According to r2SCAN meta-GGA, lanthanum on the hafnium site paired with carbon on the oxygen site in monoclinic HfO2 (O site type: 4 × Hf at mean 2.20 Å, spin polarization 0 μB at q = -1 and 1 μB at q = -2, metastable minimum used for q = -1) (remark: a lower electronic state was found; such values missed their lab check) has a 0 K emission peak width (FWHM) for capture of a CBM electron by the -1 charge state of 0.45 eV.

According to GGA-PBEsol, the band of the O-H stretch of weakly hydrogen-bonded OH bonded to Si (the 2nd highest in wavenumber of 3 such; one mode per cell) at the reacting site after the step Hf-O-H* + HfCl4 → Hf-O-HfCl3* + HCl (earlier: HfCl4 binds at O-H and loses Cl as HCl, then H2O replaces the grafted group's Cl with OH, releasing HCl (three times)) on α-cristobalite SiO2(101) with 4.9 single silanols per nm² (1.6 nm² cell) (remark: not checked against measurements; the product may have lower forms) has a surface-normal component of the infrared intensity per cell of 210 km/mol.

At the HSE06 hybrid DFT level, manganese on the gallium site paired with indium on the gallium site in wurtzite GaN (P63mc, hexagonal) (charge 0, spin 2, about Cs symmetry, nucleus: Mn with 4 N at 1.92 to 2.03 Å, part of the defect and with the most spin) (remark: transition-metal guests' couplings missed their lab check; the orbital term is left out, and may be large) shows an isotropic part of the manganese-55 hyperfine interaction of -97.4 MHz and an A_aniso(⁵⁵Mn) (A∥ = A_iso + 2A_aniso) of 21.2 MHz.

According to PBEsol (partly with r2SCAN force constants) + T-matrix and Boltzmann transport, manganese on the gallium site in monoclinic Ga2O3 (Ga(oct) site, neutral, 4 unpaired electrons, mean over directions) (remark: the same calculation in r2SCAN missed its lab check; leaves out scattering by the defect's spin or reorientation) has a critical defect concentration for a 10% drop in κL at 300 K of 2.3e+20 cm^-3.

According to PBEsol on HSE06 geometries, a hydrogen interstitial defect paired with chlorine on the oxygen site in monoclinic ZrO2 (charge +1, spin 1/2, on the O site with 3 Zr at a mean 2.09 Å, about C1 symmetry, nucleus: Zr with 7 O at 2.05 to 2.29 Å, 3.17 Å from the atom with the most spin) (remark: this charge is never the stable one) has a spin density integrated over the atom's Voronoi cell of 0.133 electrons.